bare Cu(111), surface Cu atom (bonded to 9 Cu, and to O of the adsorbate; 0.1 Å above the adsorbate-free surface's top heavy atom) beside intact adsorbed PO(OMe)3, coverage 1.14 per nm² by RPBE ΔSCF on r²SCAN+rVV10 geometries (remark: its lab check passed, but had no case like this) → BE(Cu 2p3/2) relative to the Fermi edge with single-line experimental calibration 932.42 eV, ΔEB(Cu 2p3/2) relative to the substrate line -0.39 eV